First-principles data

Compound	Space group	Functional	Calculated E_gap [eV]
TlCeCdTe3	Cmcm	r2SCAN+rVV10	1.03
Na2AgF6	P21/c	HSE06	2.36
BiOS	I4/mmm	GW (G0W0@r2SCAN)	1.15
CeHTe	P6_3/mmc	HSE06	2.58
LiCa2C3H	P4/mbm	HSE06	1.99
ordered Li2Cd0.5Zn0.5Sn	P-4m2	HSE06	0.00
Pd3Zn8	C2/m	r2SCAN	0.00
K14Ba2O9	P-3	HSE06	2.85
K2Zn2MnS4	C2/m	HSE06	2.67
Mn2O(PO4)	Pnma	r2SCAN+U	0.82
CaSnGe	P3m1	HSE06	0.00
TiAgZn6	P4/mmm	r2SCAN	0.00
RbLi6OsO6	R-3m	r2SCAN	1.91
Na3InAs2	P2_1/c	HSE06	0.84
Li2InSbBr6	R-3	HSE06	2.44
Tl2HgBe2F8	R-3m	HSE06	3.87